r2SCAN+rVV10 predicts that CaSe2 in Pa-3, cubic has an atomic volume of 27.9 Å³/atom.
r2SCAN+rVV10 predicts that Cs2CeHo2S6 in C2/m, monoclinic has an atomic volume of 30.9 Å³/atom.
r²SCAN gives YCuAu in Cmcm, orthorhombic an atomic volume of 19.6 Å³/atom.
r2SCAN+U gives Li4Co3OF11 in P1, triclinic an atomic volume of 10.2 Å³/atom.
r²SCAN gives La6GeSi2 in Immm, orthorhombic an atomic volume of 29.8 Å³/atom.
r²SCAN predicts that Sc2Ru2Ga in P4/mbm has an atomic volume of 17.2 Å³/atom.
r2SCAN+U gives Na4LiCe3O8 in R-3m, rhombohedral an atomic volume of 14.3 Å³/atom.
r2SCAN+U gives K4NpPu3O8 in R-3m, rhombohedral an atomic volume of 17.5 Å³/atom.
r²SCAN predicts that CaZn(AsO4)F in C2/c, monoclinic has an atomic volume of 12.3 Å³/atom.
r²SCAN gives Cs2TlGaF6 in Fm-3m an atomic volume of 19.2 Å³/atom.
r²SCAN predicts that FeRhAl2 in P4/mmm, tetragonal has an atomic volume of 12.9 Å³/atom.
r²SCAN predicts that Ca2InGaS5 in Cmc2_1, orthorhombic has an atomic volume of 21.6 Å³/atom.
r²SCAN gives W2Ru3Ga in P4/mmm, tetragonal an atomic volume of 14.3 Å³/atom.
r2SCAN+rVV10 gives Cr2VTe6 in C2/m, monoclinic an atomic volume of 26.0 Å³/atom.
r²SCAN gives Hf6ON2 in P-31m an atomic volume of 15.3 Å³/atom.
r2SCAN+U predicts that Ra2FeWO6 in I4/mmm, tetragonal has an atomic volume of 14.3 Å³/atom.
r2SCAN+U+rVV10 gives Fe2H2Br7 in P1, triclinic an atomic volume of 27.2 Å³/atom.
r²SCAN gives LiSr2Pt4Ge3 in P-4m2, tetragonal an atomic volume of 19.4 Å³/atom.
r²SCAN gives Sc2CoIr5B2 in P4/mbm, tetragonal an atomic volume of 13.2 Å³/atom.
r²SCAN gives Cu3AmS3 in P-31m, trigonal an atomic volume of 18.0 Å³/atom.
r²SCAN predicts that Ti2TaRh3 in P4/mmm, tetragonal has an atomic volume of 15.0 Å³/atom.
r²SCAN gives PuAgZnAs2 in P3m1, trigonal an atomic volume of 21.7 Å³/atom.
r2SCAN+rVV10 gives FrGdSe2 in R-3m an atomic volume of 33.4 Å³/atom.
r²SCAN gives YSnGe in Cmcm, orthorhombic an atomic volume of 23.9 Å³/atom.